First-principles data

(001) monoclinic intermetallic Fe₃Ni₂ surface (C2/m, no. 12), film thickness 16.5 Å / MACE-MPA-0 (machine-learned potential) / surface energy 2.35 J/m²
(001) GaCsS₂-mC16 surface, film thickness 16.6 Å / PBE+D3(BJ) (remark: doubtful: it includes the strain energy of another functional's geometry) / surface energy 0.48 J/m²
(0001) D019 Al₃Y surface, film thickness 4.6 Å / PET-MAD-S 1.6 (machine-learned potential) / surface energy 1.29 J/m²
beta-Ag2Te (P21/c), (010) surface, 9.1 Å film / r2SCAN+D4 (remark: doubtful: it includes the strain energy of another functional's geometry) / surface energy 0.39 J/m²
(110) rock-salt TiN surface, film thickness 13.4 Å / PBE (remark: doubtful: it includes the strain energy of another functional's geometry) / surface energy 2.69 J/m²
(110) cubic intermetallic NiAg surface (Pm-3m, no. 221), film thickness 17.0 Å / PBEsol / surface energy 1.46 J/m²
BiSi2TaO8 (I-4m2), (100) surface, 10.3 Å film / TPSS (remark: doubtful: it includes the strain energy of another functional's geometry) / surface energy 0.46 J/m²
ferroelectric LiTaO3 (R3c), (11-20) surface, 5.1 Å film / PBE (remark: doubtful: it includes the strain energy of another functional's geometry) / surface energy 0.95 J/m²
(010) orthorhombic gallium aluminum phosphide GaAl₂P₃ surface (Imm2, no. 44), film thickness 17.4 Å / MACE-MPA-0+D3(BJ) (machine-learned potential) / surface energy 1.11 J/m²
(11-20) WC-type NbN surface, film thickness 10.3 Å / PBEsol / surface energy 3.22 J/m²
(0001) trigonal intermetallic CoIr₂ surface (P-3m1, no. 164), film thickness 12.7 Å / PW91 (remark: doubtful: it includes the strain energy of another functional's geometry) / surface energy 1.98 J/m²
(010) orthorhombic cobalt nickel silicide CoNiSi₂ surface (Pmn2₁, no. 31), film thickness 5.2 Å / PBEsol / surface energy 2.84 J/m²
(110) tetragonal gallium tin telluride GaSnTe₂ surface (P4/mmm, no. 123), film thickness 12.2 Å / r2SCAN / surface energy 0.16 J/m²
(11-20) rhombohedral ordered In₀.₈Al₀.₂As surface (R3m, no. 160), film thickness 8.6 Å / RPBE (remark: doubtful: it includes the strain energy of another functional's geometry) / surface energy 0.39 J/m²
(010) orthorhombic intermetallic TiTaWMo surface (Cmm2, no. 35), film thickness 6.8 Å / PBE (remark: doubtful: it includes the strain energy of another functional's geometry) / surface energy 2.62 J/m²
(010) monoclinic ordered Zr₀.₅Ti₀.₅Si surface (P2₁/m, no. 11), film thickness 7.4 Å / PET-OMAD-S (machine-learned potential) / surface energy 2.04 J/m²